DFT results

[DFT-PBE] Sr₂ZrSnO₆ [P4/mbm, #127], (1 0 0) surface plane, 5.8-Å-thick slab: average distance from each atom to its closest neighbor = 2.101 Å, film thickness (nucleus to nucleus) = 4.878 Å, minimum distance between any two atoms = 1.929 Å
[DFT-PBEsol] ZrSiTe [P4/nmm, #129], (1 0 0) surface plane, 3.7-Å-thick slab: average distance from each atom to its closest neighbor = 2.663 Å, film thickness (nucleus to nucleus) = 3.472 Å, minimum distance between any two atoms = 2.325 Å